Nb adatom (single atom) on defect-free freestanding graphene by r2SCAN+rVV10 (remark: not checked against measurements; assumes that the spin changes freely) -> energy barrier for passing through the monolayer from the landing site 6.82 eV
1H-WSe₂ monolayer, free-standing, with two side-by-side Se vacancies in the upper Se plane and one Cr atom by HSE06+rVV10 on r2SCAN+rVV10 geometries (remark: not checked against measurements; assumes that the spin changes freely) -> permeation barrier through the sheet from the upper side, relative to the adsorption site where the atom lands 3.53 eV, penetration barrier from below, relative to the landing site 1.98 eV
Pb adatom on suspended graphene containing a divacancy (DV) by HSE06+rVV10 on r2SCAN+rVV10 geometries (remark: not checked against measurements; a trap on the path costs more to leave; the highest hop lies on one face, not in the crossing; leaving the opening costs more) -> energy barrier for passing through the monolayer from the landing site 0.49 eV
single Cu atom on free-standing monolayer 1H-TaS₂ with a single Ta vacancy by RPBE on rev-vdW-DF2 geometries (remark: not checked against measurements; a trap on the path costs more to leave; leaving the opening costs more) -> energy barrier for passing through the monolayer from the landing site 0.02 eV
single Sb atom on suspended 1H-MoS₂ monolayer with a 21.8° 5-7 tilt grain boundary having S-S bonds by rev-vdW-DF2 on r2SCAN+rVV10 geometries (remark: not checked against measurements) -> energy barrier for passing through the monolayer from the landing site 1.11 eV
one Na adatom on free-standing 1L 1H-MoS₂ with one substitutional Re (Re_Mo) by HSE06+rVV10 on r2SCAN+rVV10 geometries (remark: not checked against measurements) -> energy barrier for passing through the monolayer from the landing site 7.06 eV
single platinum adatom on suspended monolayer PtS₂ (1T polytype) without defects by rev-vdW-DF2 on r2SCAN+rVV10 geometries (remark: not checked against measurements) -> energy barrier for passing through the monolayer from the landing site 3.00 eV
Bi adatom on freestanding O-doped divacancy graphene with 4 O atoms substituted at the vacancy edge by RPBE on r2SCAN+rVV10 geometries (remark: not checked against measurements; assumes that the spin changes freely) -> energy barrier for passing through the monolayer from the landing site 2.59 eV
one Zn atom on a substrate-free 1H-TaS₂ single layer with an isolated S vacancy in the upper atomic plane of S by RPBE on rev-vdW-DF2 geometries (remark: not checked against measurements) -> permeation barrier through the sheet from the upper side, relative to the adsorption site where the atom lands 3.70 eV, penetration barrier from below, relative to the landing site 3.02 eV
single palladium adatom on suspended monolayer GaS without defects by rev-vdW-DF2 on r2SCAN+rVV10 geometries (remark: not checked against measurements; a trap on the path costs more to leave) -> energy barrier for passing through the monolayer from the landing site 0.48 eV
one Sr atom on free-standing pristine monolayer 1T-PtSe2 by HSE06+rVV10 on r2SCAN+rVV10 geometries (remark: not checked against measurements; may not be converged) -> energy barrier for passing through the monolayer from the landing site 3.34 eV
one Na atom on free-standing monolayer 1H-TaS2 with O in place of one S of the upper face by rev-vdW-DF2 (remark: not checked against measurements) -> permeation barrier through the sheet from the upper side, relative to the adsorption site where the atom lands 5.09 eV, penetration barrier from below, relative to the landing site 4.95 eV
single Fe atom on freestanding 1H-WSe₂ monolayer with an Se divacancy formed by removing the top and bottom Se atoms of one column by rev-vdW-DF2 on r2SCAN+rVV10 geometries (remark: not checked against measurements; assumes that the spin changes freely; leaving the opening costs more) -> energy barrier for passing through the monolayer from the landing site 1.56 eV
single Al atom on suspended 1H-MoS₂ monolayer with a 21.8° 5-7 tilt grain boundary having S-S bonds by HSE06+rVV10 on r2SCAN+rVV10 geometries (remark: not checked against measurements; a trap on the path costs more to leave; the highest hop lies on one face, not in the crossing; leaving the opening costs more) -> energy barrier for passing through the monolayer from the landing site 0.29 eV
single Re atom on free-standing pristine h-BN monolayer by r2SCAN+rVV10 (remark: not checked against measurements; assumes that the spin changes freely) -> energy barrier for passing through the monolayer from the landing site 4.76 eV
Re adatom (single atom) on defect-free freestanding graphene by RPBE on r2SCAN+rVV10 geometries (remark: not checked against measurements; assumes that the spin changes freely) -> energy barrier for passing through the monolayer from the landing site 5.35 eV
single Ir atom on free-standing graphene with a C monovacancy whose 3 edge atoms are substituted by N by HSE06+rVV10 on r2SCAN+rVV10 geometries (remark: not checked against measurements; assumes that the spin changes freely; leaving the opening costs more) -> energy barrier for passing through the monolayer from the landing site 2.23 eV
single zirconium atom on free-standing graphene with a V6 hexavacancy (one ring) by r2SCAN+rVV10 (remark: not checked against measurements; the atom falls into the opening, which then holds it; leaving the opening costs more) -> energy barrier for passing through the monolayer from the landing site 0.00 eV
one Pd atom on free-standing monolayer 1H-MoS2 with one S vacancy in the upper face by rev-vdW-DF2 on r2SCAN+rVV10 geometries (remark: not checked against measurements) -> permeation barrier through the sheet from the upper side, relative to the adsorption site where the atom lands 5.99 eV, penetration barrier from below, relative to the landing site 4.11 eV
single cobalt adatom on suspended monolayer ZrS₂ (1T polytype) without defects by r2SCAN+rVV10 (remark: not checked against measurements; assumes that the spin changes freely) -> energy barrier for passing through the monolayer from the landing site 2.20 eV
Pt adatom (single atom) on defect-free freestanding graphene by r2SCAN+rVV10 (remark: not checked against measurements) -> energy barrier for passing through the monolayer from the landing site 9.12 eV
single Pt atom on freestanding 1T-ZrS₂ monolayer with one S vacancy in the top S layer by r2SCAN+rVV10 (remark: not checked against measurements) -> permeation barrier through the sheet from the upper side, relative to the adsorption site where the atom lands 2.57 eV, penetration barrier from below, relative to the landing site 1.07 eV
lone aluminum (Al) atom on free-standing monolayer h-BN with a six-atom vacancy (one ring) singly H-terminated at each of 6 rim atoms by RPBE on r2SCAN+rVV10 geometries (remark: not checked against measurements) -> energy barrier for passing through the monolayer from the landing site 0.91 eV
single Cu atom on suspended 1H-MoS₂ monolayer with a 21.8° 5-7 tilt grain boundary having Mo-Mo bonds by RPBE on r2SCAN+rVV10 geometries (remark: not checked against measurements; leaving the opening costs more) -> energy barrier for passing through the monolayer from the landing site 1.31 eV, penetration barrier through the sheet from the most stable site 1.27 eV